Calculated properties

trigonal FePt2 in P-3m1, No. 164, at the lattice parameters of FeCo2
functional: PW91
calculated band gap: 0.0 eV

HfGeO4 in Cmmm
functional: DFT-LDA
calculated band gap: 1.2 eV